Calculated properties

Crystal  Symmetry  Functional  Computed lowest direct G₀W₀ quasiparticle gap including SOC [eV]  Computed difference between the direct and fundamental band gaps (G0W0+SOC) [eV]
PbTeSe3  R3c  G0W0@r2SCAN (with r2SCAN's spin-orbit coupling added)  1.06  0.00